DFT results

formula & symmetry & case & theory & remark & result \\
\hline
a 2-atom Mo cluster on α-cristobalite SiO2(101) with 4.9 NH2 per nm² & - & lowest heaped or upright form & r2SCAN+rVV10 & may include a change of the surface itself; the surface is metastable, as it has a lower form & shortest Mo-Mo distance within the cluster 2.00 Å; shortest distance to a surface N atom 2.45 Å; net Bader charge on the cluster 0.02 e; net Hirshfeld spin moment on the cluster 0.3 μB; adhesion energy against the free cluster frozen in this shape (positive if bound) 1.32 eV \\
95° (-1 -1 0)/(-1 0 1) asymmetric grain boundary in FeB-type TiSi & - & - & RPBE & not checked against measurements; may depend on the cell's size & grain boundary energy 1.42 J/m² \\
phosphosilicate glass with one P to eight Si (modelled as Si32P4O74) & - & reaction P-O + HF → P-F + H-O of one molecule with one P-O bond, at one 1.58 Å bond picked for a low transition state, with the attacked P bonded to 4 O, and the leaving O to 1 P and 1 Si at an angle of 137° to the bond & r2SCAN on r2SCAN+rVV10 geometries & the same calculation in r2SCAN+rVV10 missed its lab check on reaction energies; the glass is a bond-switching model & reaction energy (from the free gas and the empty glass, negative if favourable) -0.56 eV \\
RuI adsorbate on Ru(0001) & - & - & RPBE//rev-vdW-DF2 & the same calculation in rev-vdW-DF2 missed its lab check; a pose with a barely broken bond is lower; some starts fell apart, so it may be short-lived & formation energy (against Ru(s), HI(g) and H2(g)) -0.23 eV \\
4H-SiC & P63mc & interstitial W, 4H polytype, charge 0, atom: C with 4 Si at 1.87 to 2.02 Å and 1 W at 2.33 Å, 2.3 Å from the defect & HSE06 ΔSCF on r2SCAN geometries & such values missed their lab check & core-level C 1s binding-energy shift (relative to the same site in the perfect crystal) 0.46 eV; core-level C 1s binding-energy shift (relative to the mean over C's sites in the perfect crystal) 0.48 eV \\
HF2⁻-mediated Si–N bond breaking in the Si(NH2)2F-NHSiH3 cluster model of silicon nitride in water & - & 4 further explicit waters, etchant at 1 mol/L, associative path & r2SCAN-D4/SMD//B3LYP-D4 & this method missed its lab check & Gibbs energy of the product complex relative to the separated reactants (25 °C) -65.4 kJ/mol \\
gas-phase reaction SiH2I2 + HF → SiH2FI + HI & - & - & CCSD(T)//PBE0-D3(BJ) & - & reaction enthalpy at 298 K -53.6 kJ/mol \\
gas-phase reaction MoCpMe(CO)3 + NH3 → MoCp(NH2)(CO)3 + CH4 & - & - & r2SCAN-D4//PBE0-D3(BJ) & not checked against measurements; the barrier from the reactants' complex may be much higher & activation enthalpy at 298 K (one step, from separated reactants) 207.6 kJ/mol \\
clean RuAl(110) slab & - & As atom (bonded to 3 H, and to Ru of the surface) of intact adsorbed AsH3, coverage 1.00 per nm² & RPBE ΔSCF on r2SCAN+rVV10 geometries & its lab check passed, but had no case like this; its calibration, in a metal, may not carry over; at best metastable, as a reacted form is lower & core-level As 3d5/2 binding energy (from the Fermi level, calibrated to one measured line) 42.41 eV \\
the reaction SiH2N(C(CH3)(NCH3))(CH3)* → SiHN(C(CH3)(NCH3))(CH3)* + H* on Sc/Si-terminated ScSi(010) (axes c < a < b) & - & - & optB88-vdW//rev-vdW-DF2 & not checked against measurements; the program warned about an electronic state & reaction energy (each species adsorbed separately) -0.23 eV \\
clean Mo(110) surface & - & Hf atom (bonded to 2 H and 8 C, and to 3 Mo of the surface) of intact adsorbed HfCp2Me2, coverage 0.89 per nm² & r2SCAN+rVV10 & partly dissociated, with a bond stretched by over 18%; at best metastable, as a reacted form is lower & height above the adsorbate-free surface's top heavy atom 2.4 Å \\
SiF2N(CH3)2* dissociation into SiFN(CH3)2* and F* on the Si-terminated C49-TiSi2(021) surface (a < c < b) & - & - & optB88-vdW//rev-vdW-DF2 & the same calculation in rev-vdW-DF2 missed its lab check & activation barrier from the adsorbed reactant 0.59 eV \\
aqueous reaction Si(OH)2(OSiH3)(C(CH3)3) + H2O → Si(OH)3(C(CH3)3) + SiH3(OH) & - & undissociated molecules at 1 mol/L in pure water, no explicit solvent & PBE0-D3(BJ)/SMD//B3LYP-D4 & checked against only a few measurements & Gibbs energy of reaction at 25 °C 6.8 kJ/mol \\
reaction 2 Ni(EtCp)2(g) + 3 Al(CH3)3(g) → Ni2Al3(s) + 4 cyclo[C(CHCH3)CHCHCHCH](g) + 9/2 C2H4(g) + 13/2 H2(g) & - & - & rev-vdW-DF2 & this method missed its lab check, putting depositions too far uphill & electronic reaction energy 4.31 eV; reaction free energy with each gas at 1 bar (200 °C) -2.48 eV; reaction free energy with each gas at 1 bar (300 °C) -3.63 eV; reaction free energy with each gas at 1 bar (400 °C) -4.78 eV \\
gas-phase reaction ZrI → Zr + I & - & - & ωB97M-V//PBE0-D3(BJ) & not checked against measurements; spin-orbit coupling is treated only roughly; a ground state's spin is unsure & bond dissociation enthalpy at 298 K 301.7 kJ/mol; Gibbs energy of reaction at 298 K and 1 bar 275 kJ/mol; Gibbs energy of reaction at 500 K and 1 bar 257 kJ/mol; Gibbs energy of reaction at 700 K and 1 bar 238 kJ/mol \\
β-ZrF4(100) & - & reaction ZrH* + F* + SiH4(g) → ZrH2* + SiH3F(g) at a top Zr atom (originally bonded to 6 F), 1.54 nm² cell & HSE06-D3(BJ)//r2SCAN+rVV10 & not checked against measurements & reaction energy of the ligand's uptake 0.97 eV \\
a-HfO2 & - & reaction Hf-O + HBr → Hf-Br + H-O of one molecule with one Hf-O bond, at one 2.26 Å bond picked as typical, with the attacked Hf bonded to 7 O, and the leaving O to 4 Hf at angles of 103°, 114° and 137° to the bond & r2SCAN on r2SCAN+rVV10 geometries & the same calculation in r2SCAN+rVV10 missed its lab check on reaction energies; a learned potential made the glass; other bonds change too; the search is unsure in glasses with a metal; the molecule falls apart with no barrier; includes a lasting rearrangement of the glass & reaction energy (from the free gas and the empty glass, negative if favourable) 3.03 eV \\
clean Cu(111) surface & - & C atom (bonded to 3 H and N) of intact adsorbed MeNHNH2, coverage 1.14 per nm² & r2SCAN ΔSCF on r2SCAN+rVV10 geometries & not checked against measurements & initial-state part of the C 1s shift (relative to C bonded to 3 H and N in gaseous MeNHNH2, after adding the adsorbate-free surface's work function) 2.06 eV \\
O-site vacancy in 1:1 In:Ga amorphous oxide (cation atomic ratio) & - & 180-atom sample no. 2 & r2SCAN + transition-state theory & a learned potential made the glass; not checked against measurements; corrected for the glass's own relaxation & activation energy of the defect's diffusivity (charge +2, 100 to 400 °C) 1.21 eV; log10 of the diffusivity's Arrhenius prefactor in cm²/s (charge +2, 100 to 400 °C) -2.0 \\
adsorbed cyclic CH(SiCl3)CHCHCHCH on the NiSi(111) surface exposing both Ni and Si & - & - & optB88-vdW//rev-vdW-DF2 & the same calculation in rev-vdW-DF2 missed its lab check on binding energies & harmonic free energy of adsorption at 10 Pa (200 °C) -0.36 eV; harmonic free energy of adsorption at 10 Pa (300 °C) -0.04 eV; harmonic free energy of adsorption at 10 Pa (400 °C) 0.27 eV \\
InGaZnO4 & P2/m & N on O's site next to Si on Ga's site, Ga and Zn ordered in rows, charge +1, spin 1/2, on the O site with 2 Ga and 2 Zn at a mean 2.03 Å, about C1 symmetry, nucleus: Ga with 4 O at 1.86 to 2.15 Å and 1 N at 1.99 Å, 1.99 Å from the atom with the most spin & HSE06 hybrid DFT & the isotropic part lacks core polarization & principal ⁶⁹Ga hyperfine value (smallest in size) -98.5 MHz; principal ⁶⁹Ga hyperfine value (middle in size) -100 MHz; principal ⁶⁹Ga hyperfine value (largest in size) -104 MHz \\
zinc-blende GeSi & F-43m & Al on Si's site, ordered model, charge -1, no free-carrier scattering, 1e20 defects/cm³ & HSE06 (partly with r2SCAN force constants) + T-matrix and Boltzmann transport & the same calculation in r2SCAN missed its lab check on dopants that give free carriers; the change in the bonds probably reaches beyond the atoms calculated; the real, disordered material conducts heat much less well & lattice thermal conductivity at 300 K (with only the defect's mass change) 133 W/(m K); lattice thermal conductivity at 300 K (with only the defect's force-constant change) 98.7 W/(m K) \\
gas-phase DEA reaction Mo(O)HCl + e⁻ → MoHCl + O⁻ & - & - & PBE0-D3(BJ)//ωB97X-D3(BJ) & not checked against measurements & thermochemical threshold energy at 0 K 5.04 eV \\
5-layer stack of BN in Ab Bc Ca Ab Ca stacking & - & sites lettered from the bottom, anions in capitals & DFT-LDA & not checked against measurements & valence band maximum relative to the vacuum above -5.841 eV; conduction band minimum relative to the vacuum above -1.985 eV \\